PET-OMat-S (machine-learned potential) predicts that tetragonal Pt10PbGeP2 in I4/mmm (remark: doubtful: the cell and its end members may not have kept one structure) has a ΔE_mix vs. P4/mmm Pt5PbP and P4/mmm Pt5GeP of 10.85 meV per atom.